First-principles data

- an In dangling bond (backed by two P and one O) near the interface of Al2O3 on In-terminated InP(001), 0.4 Å into the InP from interface 2, the lower cation-terminated (001) face of InP against Al2O3, total charge +1, reaction: In-H → bare In + H in a nearby bond: HSE06 (remark: one path at one site in one model; the bonds that change differ from those named; not checked against measurements) ETS (ref. neutral passivated site + h⁺ at the InP VBM) 0.37 eV